transition-state theory on rev-vdW-DF2//r²SCAN+rVV10 predicts that the reaction O-H* + WF6 → O-WF5* + HF (first ligand exchange) on GaN(0001) with a 3:1 OH:H2O termination of the top-layer Ga atoms (surface cell area 1.05 nm²) (remark: r2SCAN+rVV10 missed its lab check on barriers; a higher saddle may lie on the way; other bonds change too; the polar slab has an unscreened field) has a common logarithm of the barrier-crossing frequency per free site, in s⁻¹, from the gas at 1 Torr and 200 °C of 3.3, a common logarithm of the barrier-crossing frequency per free site, in s⁻¹, from the gas at 1 Torr and 300 °C of 2.7, a common logarithm of the barrier-crossing frequency per free site, in s⁻¹, from the gas at 1 Torr and 400 °C of 2.4, a log10 of the surface reaction rate constant in s⁻¹, starting from the adsorbed state, at 100 °C of 1.1, a log10 of the surface reaction rate constant in s⁻¹, starting from the adsorbed state, at 200 °C of 3.8 and a log10 of the surface reaction rate constant in s⁻¹, starting from the adsorbed state, at 300 °C of 5.6.